Simulation summary

## monoclinic ZrO2 (space group P21/c, monoclinic), Sc-on-Zr substitution (Sc_Zr), charge +1, spin 1, about C1 symmetry, nucleus: Zr with 7 O at 2.06 to 2.25 Å, 2.19 Å from the atom with the most spin
DD-PBE0 on HSE06 geometries results
remark: a lower, rearranged state exists
quadrupole interaction constant eQV_zz/h for zirconium-91: -25.5 MHz
Voronoi atomic spin population ρ: -0.012 electrons